Task: estimate the DD-PBE0 result for interstitial O in a-InGaZnO4 at a reduced density of 5.53 g/cm³ (at a site where it rests at charge 0 as a peroxide ion, with O bonded to Zn at 1.89 Å, In at 2.10 Å, and O bonded to Ga at 1.88 Å, Zn at 2.13 Å) (remark: a learned potential made the glass; not checked against measurements, and a related check on crystals missed; a single hole may be bound too weakly; one site in one model; includes a lasting rearrangement of the glass).
Answer: (0/-) acceptor level below the conduction band 0.96 eV, (-/2-) double acceptor level below the conduction band 1.70 eV, (0/-) acceptor level above the valence band 2.55 eV and (-/2-) double acceptor level above the valence band 1.82 eV